DFT results

* bare Cu(111), Sb atom (bonded to 3 Cl, and to Cu of the surface) of intact adsorbed SbCl3, coverage 1.14 per nm²: r2SCAN ΔSCF on r2SCAN+rVV10 geometries (remark: its lab check passed, but had no case like this; its calibration, in a metal, may not carry over; at best metastable, as a reacted form is lower) binding energy of the Sb 3d5/2 photoemission line (zero at the Fermi level, calibrated using one measured line) 529.61 eV
* Si0.5Ge0.5(100)-(2×1), with one H on each dimer atom, reaction BuSH → SBu* + H* (by S-H scission, opening one of the surface's Si-Ge bonds; BuSH = butanethiol), 1.22 nm² cell: r2SCAN+rVV10 (remark: not checked against measurements; one random arrangement of the alloy) reaction energy before product desorption, relative to the separated reactants -0.72 eV
* hydroxyl-covered (0001) face of alpha-Al2O3 bearing 15.3 bridged OH groups per square nanometre, Cl atom (bonded to Si; accepting 2 H bonds from O; one of 2 alike) of intact adsorbed Si2Cl6, surface coverage 0.73 nm⁻²: HSE06 ΔSCF on r2SCAN+rVV10 geometries (remark: not checked against measurements; partly dissociated, with a bond stretched by over 18%; a bond of the surface opens) Cl 2p3/2 XPS chemical shift referenced to the Cl atom bonded to Si in the free Si2Cl6 molecule -4.34 eV
* a-SiO2 with OH:Si = 1:6 (Si36O75H6 cell), reaction Si-OH + HF → Si-F + H2O of one molecule with one Si-OH bond, at one 1.6 Å bond picked for a low product, with the attacked Si bonded to 4 O, and the leaving O to 1 H and 1 Si at an angle of 118° to the bond, at the transition state: r2SCAN+rVV10 (remark: the glass is a bond-switching model; the highest of 2 saddles) imaginary normal-mode frequency with the remainder of the glass matrix immobilized 499 cm-1, Si–O distance for the scissile bond (attacked to departing atom) 1.73 Å, distance from the molecule-derived F to the attacked Si site 2.00 Å, distance between the F of the molecule and the transferred H 1.29 Å, r(leaving O···transferred H) 1.11 Å